Computed values

[SevenNet-l3i5+D3(BJ) (machine-learned potential)] strontium titanate (R3m, no. 160): relative energy vs. the P4mm polymorph = -0.02 meV atom⁻¹
[r²SCAN] Zr₄NbCN₄ (R3m, no. 160), +2.4% isotropic strain within the (0001) plane: mean atomic volume = 12.4 Å³/atom
[GGA-PBEsol] WMo6 (C2/m): mean atomic volume = 15.4 Å³/atom
[GGA-PBEsol] Co4SiGe (Pmn21): formation energy per atom = -0.36 eV atom⁻¹
[GGA-PBEsol] AgScSe2 (P3m1): C13 = 56.96 GPa, C33 = 107.1 GPa, C44 = 12.03 GPa, Poisson's ratio (Hill) = 0.381, polycrystalline longitudinal elastic wave velocity v_l = 4.032 km/s, polycrystalline shear wave velocity = 1.768 km/s
[WC] La₅Cd₂Sn (I4/mcm, no. 140), -1.2% isotropic strain within the (001) plane: calculated band gap = 0.00 eV
[OFR2] Y3Sb2Te (P-3m1): formation energy per atom = -1.40 eV atom⁻¹
[PBEsol+DMFT] PdAu₂F₅ (C2/m, no. 12): calculated band gap = 0.00 eV
[HSEsol] TiGa₇ (Fm-3m, no. 225), +1% equibiaxial strain in (001), other strain components zero: density of states within about 0.2 eV of the Fermi energy = 0.472 states/eV per atom, strain energy E_s = 1.914 meV atom⁻¹, direction-averaged in-plane stress σ_ip (positive for tension) = 1.781 GPa
[r²SCAN] Ca₃CoNb₂O₉ (P-3m1, no. 164): crystallographic density D_x = 4.587 g cm⁻³, avg. NN distance r_NN = 2.110 Å, lattice parameter along the a axis = 5.577 Å, cell length c = 6.840 Å, average distance from the Co site to its 6 nearest neighbors = 1.986 Å
[GGA-PBEsol] LuScMn₄C₄ (F222, no. 22), +2.4% isotropic strain within the (001) plane: density of states within about 0.2 eV of the Fermi energy = 0.788 states/eV per atom, strain energy E_s = 14.90 meV atom⁻¹, direction-averaged in-plane stress σ_ip (positive for tension) = 9.141 GPa
[rev-vdW-DF2] AuAlO₂ (I-42d, no. 122): formation energy per atom = -1.75 eV atom⁻¹
[WC] ZnAuSb (P6₃mc, no. 186): density of states within about 0.2 eV of the Fermi energy = 0.383 states/eV per atom
[HSE] C₈H₆CrS₄ (P-1, no. 2): calculated direct band gap = 2.899 eV
[r²SCAN] Sr3Fe2O4Br2 (I4/mmm), on the lattice of Sr3Fe2O4Cl2: polycrystalline shear wave velocity = 3.029 km/s, θ_D from elastic constants = 397.3 K
[LDA] Al₆Se₅S (P3m1, no. 156), -1.5% isotropic strain within the (0001) plane: hole eff. mass (directional harmonic avg.) = 0.616 m0
[rev-vdW-DF2] FeO₄ (I-42m, no. 121): calculated direct band gap = 0.888 eV
[AM05] indium tantalate (Cmcm, no. 63), -2.4% equibiaxial strain in (001), other strain components zero: hole eff. mass (directional harmonic avg.) = 1.414 m0
[r²SCAN] La₂CdS₄ (Fd-3m, no. 227): crystallographic density D_x = 4.258 g cm⁻³, avg. NN distance r_NN = 2.697 Å, lattice parameter along the a axis = 11.74 Å, average distance from the La site to its 6 nearest neighbors = 2.890 Å; vs lab value: La2CdS4 (Th3P4 type, I-43d): density 5.12 g/cm³ (experimental density)
[PBEsol+D3] Ni2In-type CaH2 (P63/mmc), started as Cmcm: relative energy vs. the P63/mmc polymorph = 0.00 meV atom⁻¹
[r²SCAN] NbO2 (I41/amd), +3% biaxial strain in the (001) plane: density of states within about 0.2 eV of the Fermi energy = 0.310 states/eV per atom, direction-averaged in-plane stress σ_ip (positive for tension) = 17.55 GPa
[r²SCAN] alpha-BaCu₂Se₂, +2.4% isotropic strain within the (001) plane: m_e* = 0.18 m0
[EAM (force field)] MgFePd₆ (Cmcm, no. 63): polycrystalline shear wave velocity = 2.031 km/s, θ_D from elastic constants = 277.2 K
[MACE-MPA-0 (machine-learned potential)] Ba₂CaRuS₆ (I4/m, no. 87): polycrystalline shear modulus in the Voigt-Reuss-Hill approximation = 20.91 GPa, modulus of elasticity (Hill average) = 55.91 GPa, C11 = 99.73 GPa, C12 = 57.89 GPa, C13 = 28.45 GPa, C33 = 91.20 GPa
[HSE06+D3(BJ)] C9H5N (P-1), +1.5% biaxial strain in the (001) plane, other dimensions held: calculated direct band gap = 3.932 eV, hole eff. mass (directional harmonic avg.) = 2.837 m0
[HSE] CaLaGa₄ (F-43m, no. 216): mean atomic volume = 21.4 Å³/atom
[MS0] NbAu₅ (Cmmm, no. 65), -1% isotropic strain within the (001) plane: density of states within about 0.2 eV of the Fermi energy = 0.791 states/eV per atom, strain energy E_s = 1.305 meV atom⁻¹, direction-averaged in-plane stress σ_ip (positive for tension) = -0.898 GPa
[vdW-DF-cx] VPt₃ (Pm-3m, no. 221): density of states within about 0.2 eV of the Fermi energy = 1.092 states/eV per atom, avg. Fermi velocity v_F = 2.468 10⁵ m/s, degree of spin polarisation around E_F = 73.80 %, maximum spin magnetic moment on a single atom = 1.387 Bohr magnetons; vs lab value: VPt3 (phase not stated): ordered moment 1 μB (for V, 1.7 K, atomically ordered)
[r²SCAN] M-niobium pentoxide (I4/mmm, no. 139), +2% strain applied along the [110] axis: strain energy E_s = 4.583 meV atom⁻¹, applied uniaxial stress (σ > 0 for tension) = 4.861 GPa
[MEAM (force field)] Co₃Al₂ (P4/mmm, no. 123), +1% isotropic strain within the (001) plane: mean atomic volume = 11.7 Å³/atom
[LDA] SrAg₄Zn (P-6m2, no. 187), +1% isotropic strain within the (0001) plane (remark: doubtful): density of states within about 0.2 eV of the Fermi energy = 0.442 states/eV per atom
[GGA-PBEsol] MnSbS2Br (C2/m) (remark: doubtful: the gap is so narrow that the bands may be inverted): hole eff. mass (directional harmonic avg.) = 0.721 m0